First-principles data

ωB97M-V//r2SCAN+rVV10 gives the reaction HfCp(NMe2)3 → Hf(C5H5)(NMe2)2* + NMe2* (dissociative adsorption) on bare monoclinic HfO2(-111) (1.31 nm² cell) (remark: r2SCAN+rVV10 missed its lab check on barriers; a higher saddle may lie on the way; the saddle covers only a later part of the step; the saddle may be that of another motion) a relative energy of the transition state (zero = separated reactants) of -2.26 eV and a reverse activation barrier Ea(rev) of 1.02 eV.

rev-vdW-DF2//r2SCAN+rVV10 gives the reaction [C4H10O3P]* + Ru(tmm)(CO)3 → [C4H10O3P]Ru(tmm)(CO)2* + CO (Ru(tmm)(CO)3 = tricarbonyl(trimethylenemethane)ruthenium) at a full inhibitor layer of butylphosphonic acid (bound by BuPO3H2 → PC4H10O3* + ½ H2; 5.4 per nm²) on pristine Cu(111) (in-plane cell area 1.48 nm²) (remark: not checked against measurements; from a constrained structure, not a true saddle) a ΔETS (vs. separated reactants) of 5.46 eV and an energy barrier with respect to the adsorbed state of 5.77 eV.

optB88-vdW//r2SCAN+rVV10 gives the reaction [C2H3O2]* + Mo(PhEt)2 → [C2H3O2]Mo(PhEt)* + PhEt (Mo(PhEt)2 = bis(ethylbenzene)molybdenum) at a full inhibitor layer of acetic acid (bound by AcOH + NH2* → C2H3O2* + NH3; 4.3 per nm²), less one molecule per cell, on amorphous Si3N4 with 4.3 NH2 and 4.3 NH per nm² (1.16 nm² cell) (remark: not checked against measurements; from a constrained structure, not a true saddle; its edge-sharing tetrahedra may be unusually reactive; one patch of a glass that a learned potential made; the constraint may raise the top; the slab has a lower form) a ΔETS (vs. separated reactants) of 0.42 eV and an energy barrier with respect to the adsorbed state of 1.76 eV.

rev-vdW-DF2 on r2SCAN+rVV10 geometries predicts that the reaction Zr-O + NH3 → Zr-NH2 + H-O of one molecule with one Zr-O bond in amorphous ZrO2 (at one 2.02 Å bond picked for a low transition state, with the attacked Zr bonded to 6 O, and the leaving O to 3 Zr at angles of 130° and 132° to the bond) (remark: barely checked against measurements; a learned potential made the glass; other bonds change too; probably about 0.2 eV too low, to judge by coupled cluster on molecules; the search is unsure in glasses with a metal; the attacked bond doesn't fully break) has a ΔE‡ (relative to the separated gas molecule and glass) of 0.64 eV.

r2SCAN+rVV10 predicts that the reaction Hf(NMe2)4 → C8H23HfN4* + H* (by C-H scission; Hf(NMe2)4 = tetrakis(dimethylamido)hafnium) at a full inhibitor layer of butylphosphonic acid (bound by BuPO3H2 → PC4H10O3* + ½ H2; 5.4 per nm²), less one molecule per cell, on pristine W(110) (in-plane cell area 1.48 nm²) (remark: not checked against measurements; from a constrained structure, not a true saddle; the reference layer relaxed to a lower form) has a ΔETS (vs. separated reactants) of 3.34 eV, an energy barrier with respect to the adsorbed state of 4.07 eV and a transition-state destabilization by the inhibitor (positive if raised), inhibited minus uninhibited surface at their respective best sites of 6.96 eV.

HSE06-D3(BJ)//r2SCAN+rVV10 with a ωB97M-V cluster correction predicts that the reaction Si3H8(g) → Si2H5* + SiH3* (dissociative adsorption) at the two atoms of the upper terrace's last dimer (bare Si and bare Si) on otherwise H-covered Si(001)-2×1 with rebonded SB steps (4.73 nm² cell) (remark: r2SCAN+rVV10 missed its lab check on barriers) has a relative energy of the transition state (zero = separated reactants) of 0.06 eV and a reverse activation barrier Ea(rev) of 2.87 eV.

rev-vdW-DF2//r2SCAN+rVV10 gives the reaction C4H7O* + H2 → butanal + H* at a full inhibitor layer of butanal (bound by butanal → C4H7O* + ½ H2; 5.9 per nm²) on pristine Mo(110) (in-plane cell area 1.54 nm²) (remark: r2SCAN+rVV10 missed its lab check on layers' densities and losses; a lower path may exist; the reference surface relaxed to a lower form; the saddle may be that of another motion) a ΔETS (vs. separated reactants) of 0.88 eV and a largest local barrier along the path, from an on-path minimum of 0.92 eV.

optB88-vdW//r2SCAN+rVV10 predicts that the reaction O-[C3H9Si]* + MoO2Cl2 → O-MoOCl2(O[C3H9Si])* at a full inhibitor layer of (dimethylamino)trimethylsilane (bound by SiMe3(NMe2) + H* → SiC3H9* + C2H7N; 3.9 per nm²), less one molecule per cell, on amorphous Ta2O5 with 4.7 OH per nm² (1.27 nm² cell) (remark: not checked against measurements; one patch of a glass that a learned potential made; the slab has a lower form) has a ΔETS (vs. separated reactants) of 1.07 eV, an energy barrier with respect to the adsorbed state of 1.89 eV and an adsorbed-product state energy with respect to the isolated reactants of -0.46 eV.

optB88-vdW//r2SCAN+rVV10 gives the reaction RuCp2 → C10H9Ru* + H* (by C-H scission, on the surface's metal atoms; RuCp2 = bis(cyclopentadienyl)ruthenium) at a full inhibitor layer of bis(dimethylamino)dimethylsilane (bound by SiMe2(NMe2)2 → SiC4H12N* + C2H6N*; 1.1 per nm²), less one molecule per cell, on clean TiN (100) facet (in-plane cell area 1.78 nm²) (remark: not checked against measurements; an unconfirmed saddle) a ΔETS (vs. separated reactants) of 0.15 eV, an energy barrier with respect to the adsorbed state of 1.03 eV and a transition-state destabilization by the inhibitor (positive if raised), inhibited minus uninhibited surface at their respective best sites of -0.53 eV.

rev-vdW-DF2//r2SCAN+rVV10 gives the reaction [C5H13O2Si]* + Ru(dmbd)(CO)3 → [C5H13O2Si]Ru(dmbd)(CO)2* + CO (Ru(dmbd)(CO)3 = tricarbonyl(2,3-dimethylbutadiene)ruthenium) at a full inhibitor layer of trimethoxy(propyl)silane (bound by Si(nPr)(OMe)3 + H* → SiC5H13O2* + CH4O; 2.8 per nm²), less one molecule per cell, on amorphous SiO2 with 4.1 OH per nm² (1.45 nm² cell) (remark: not checked against measurements; an unconfirmed saddle; one patch of a glass that a learned potential made; the slab has a lower form) a ΔETS (vs. separated reactants) of 1.17 eV and an energy barrier with respect to the adsorbed state of 2.03 eV.

r2SCAN+rVV10 gives the reaction Hf(NEtMe)4 → Hf(NEtMe)3* + NEtMe* (Hf(NEtMe)4 = tetrakis(ethylmethylamido)hafnium) at a full inhibitor layer of bis(dimethylamino)dimethylsilane (bound by SiMe2(NMe2)2 → SiC6H17N2* + ½ H2; 1.9 per nm²), less one molecule per cell, on bare Ru(0001) (1.57 nm² cell) (remark: not checked against measurements; an unconfirmed saddle) a ΔETS (vs. separated reactants) of -0.18 eV, an energy barrier with respect to the adsorbed state of 1.25 eV and a transition-state destabilization by the inhibitor (positive if raised), inhibited minus uninhibited surface at their respective best sites of 2.91 eV.

PBE0-D3(BJ) on r2SCAN+rVV10 geometries predicts that the reaction Si-H + HCl → Si-Cl + H2 of one molecule with one Si-H bond in hydrogenated amorphous silicon carbonitride (SiCN:H) with 39% H (modelled as Si36N22C28H54) (at one 1.49 Å bond picked as typical, with the attacked Si bonded to 1 H, 2 N and 1 C, and the leaving H to 1 Si) (remark: barely checked against measurements; the glass is a bond-switching model; probably about 0.2 eV too low, to judge by coupled cluster on molecules) has a ΔE‡ (relative to the separated gas molecule and glass) of 1.35 eV and an activation energy relative to the molecule's lowest-energy state next to the bond of 1.69 eV.